{"formula": "iridium replacing one silicon atom in the topmost atomic plane of the cobalt/silicon-terminated (100) surface of CoSi", "xc": "rev-vdW-DF2", "height of Ir above the clean surface's top atoms [Å]": 0.14, "displacement of Ir from the lattice site [Å]": 0.23, "distance from Ir to the nearest Co [Å]": 2.42, "distance from Ir to the nearest Si [Å]": 2.57, "Bader charge of Ir [e]": -0.52, "largest displacement of a host atom [Å]": 0.12}